Calculated properties

compound & symmetry & system & theory & remark & result \\
\hline
otherwise hydrogen-covered germanium (001)-(2×1) surface & - & reaction I* + H* → HI(g) (recombinative desorption) at the two atoms of one dimer (Ge-I and Ge-H), slab model with a 2.56 nm² lateral cell & HSE06-D3(BJ)//r2SCAN+rVV10 with a ωB97M-V cluster correction & not checked against measurements & ΔE$_{rxn}$ (separated products) 2.51 eV \\
rhombohedral IGZO & R3m, rhombohedral & boron-for-oxygen substitution, site: O, ordered, coordinated by 3 Ga + 1 Zn, charge +3, B relaxed off the lattice site, akin to an interstitial adjacent to a vacancy, no free-carrier scattering, 1e20 defects/cm³, averaged over directions & r2SCAN + T-matrix and Boltzmann transport & this method missed its lab check on dopants that give free carriers; the defect's scattering is probably a little low; the real, disordered material conducts heat much less well; its structure depends on the supercell's size & κ$_{lat}$ at 300 K with the defect modeled as a pure force-constant perturbation 13.8 W m-1 K-1 \\
reaction Al(EtCp)(CH3)* → Al(EtCp)* + CH3* on Al-terminated Ni2Al3(10-11) & - & - & optB88-vdW//rev-vdW-DF2 & the same calculation in rev-vdW-DF2 missed its lab check; an adsorbate's ring lies on the surface, and has nearly left its metal; the barrier may be too low, as DFT didn't follow the whole path & activation energy from the adsorbed reactant 0.40 eV \\
gas-phase protolysis SiH3N(CH3)2 + HN(CH3)2 → SiH2(N(CH3)2)2 + H2 & - & - & r2SCAN-D4//ωB97X-D3(BJ) & - & enthalpy of reaction at 298 K -63.5 kJ mol⁻¹ \\
gaseous BMeF2 & - & name: difluoro(methyl)borane & binary-encounter-Bethe (BEB) theory on G0W0 levels//ωB97X-D3(BJ) & not checked against measurements & electron-impact TICS at 15 eV 0.100 Å²; electron-impact TICS at 20 eV 1.15 Å²; electron-impact TICS at 30 eV 3.34 Å²; electron-impact TICS at 50 eV 5.56 Å²; electron-impact TICS at 70 eV 6.37 Å²; electron-impact TICS at 100 eV 6.62 Å² \\
Si(111):H (one H per top-layer Si) & - & reaction Si-H* + Zr(NMe2)4 → Si-Zr(NMe2)3* + HNMe2 (ligand exchange on a hydrogen-ended surface), simulation box cross-sectional area: 1.15 nm2 & r2SCAN+rVV10 & not checked against measurements; a lower path may exist & activation energy E$_{a}$ measured from the adsorbed state 0.54 eV; energy of the transition state with respect to the infinitely separated reactants -0.08 eV; back-reaction barrier from the surface-bound products 0.49 eV; overall E$_{a}$ (max. rise from any state to a later state, incl. desorption) 0.54 eV \\
α-cristobalite SiO2(101) with 4.9 single silanols per nm² & - & reaction O-Fe(iPr-amd)* + H2O → O-Fe(OH)* + HiPr-amd (co-reactant's ligand exchange; following O-H* + Fe(iPr-amd)2 → O-Fe(iPr-amd)* + HiPr-amd; the grafted Fe is bonded to one O and one OH of the surface; iPr-amd = N,N'-diisopropylacetamidinato), 1.63 nm² cell & r2SCAN+rVV10 & - & ZPE contribution to the surface reaction barrier E$_{a}$, referenced to the adsorbed reactant -0.07 eV; difference in zero-point energy between the transition state and the separated reactants 0.04 eV; zero-point vibrational energy (ZPVE) correction to the adsorption energy of the reactant before it reacts 0.12 eV; difference in zero-point energy between the separated products and the separated reactants (products minus reactants) 0.10 eV \\
reaction Ru(C6H6)(tmm)* → Ru(cyclo[CCHCHCHCHCH])(tmm)* + H* on Ru(0001) precovered with 3.1 tmm per nm² & - & 1.59 nm² cell, tmm: trimethylenemethane & harmonic transition-state theory on r2SCAN+rVV10//rev-vdW-DF2 & the same calculation in rev-vdW-DF2 missed its lab check on clean surfaces' barriers; the barrier may be too high, as the path starts above the reactants' lowest state; may be too fast, as any rise to the separated fragments isn't counted & log10 of the forward rate coefficient in s⁻¹ at 200 °C -3.6; log10 of the forward rate coefficient in s⁻¹ at 300 °C -0.9; log10 of the forward rate coefficient in s⁻¹ at 400 °C 1.1; log10 of the reactive uptake coefficient at 300 °C, excluding site blocking by the layer -12.6 \\
the reactant complex of the gas-phase oxidative addition IrCp + HI → IrHCpI & - & triplet & PBE0-D3(BJ)//ωB97X-D3(BJ) & not checked against measurements; strong spin-orbit coupling is left out & ΔH(298 K) relative to separated reactants -131.9 kJ mol⁻¹ \\
amorphous InZnO_x (In/Zn = 1/1) & - & O atom (bonded to 1 In and 3 Zn at 1.86 to 2.09 Å), pristine, quenched model 6 & HSE06 on r2SCAN geometries & such values missed their lab check; a learned potential made the glass & ¹⁷O NMR quadrupolar coupling parameter C_Q 1.45 MHz \\
antipolar o-Hf$_{0.5}$Zr$_{0.5}$O$_{2}$ (Pbca) with 6.25% Lu cation substitution compensated by 1.56% vacancies on the O sublattice & - & epitaxially strained to the (111) plane of the polar phase at +2% biaxial strain, in its own lowest-energy orientation, single Hf$_{15}$Zr$_{15}$Lu$_{2}$O$_{63}$ SQS & r2SCAN & not checked against measurements & smallest of the three pseudocubic lattice parameters 5.087 Å; median of the three pseudocubic lattice parameters 5.145 Å; longest pseudocubic lattice parameter 5.295 Å \\
ferroelectric orthorhombic hafnium(IV) oxide & - & carbon-for-oxygen substitution next to a magnesium-for-hafnium substitution, charge +1, spin 1/2, on the O site with 3 Hf at a mean 2.10 Å, about C1 symmetry, nucleus: O with 4 Hf at 2.09 to 2.29 Å, 2.59 Å from the atom with the most spin & HSE06 & the electron may be partly the host's own & site-projected net spin of p character (PAW sphere) 0.013 electrons \\